Computed values

1. TcSO6F [P21/c]: r²SCAN+rVV10 electrons per atom (filled shells, F 2p) 5.4, band centre from the valence band top (filled shells, F 2p) -5.06 eV
2. Co4NiPt4 [I4/mmm]: r²SCAN states at Fermi level with spin-orbit coupling 0.78 per eV per atom, cohesive energy with spin-orbit coupling 4.93 eV/atom
3. Ca2AtBr3 [R-3m]: r²SCAN+rVV10 shifted to the HSE06 gap refractive index at long wavelengths 1.84, electronic permittivity 3.39, refractive index at 589 nm 1.89, birefringence at long wavelengths 0.010, birefringence at 589 nm 0.009, Abbe number 28
4. La12ZnSi5 [Immm]: r²SCAN nearest neighbours (Si–Si) 2.37 Å, nearest neighbours (La–Si) 3.07 Å, nearest neighbours (La–Zn) 3.38 Å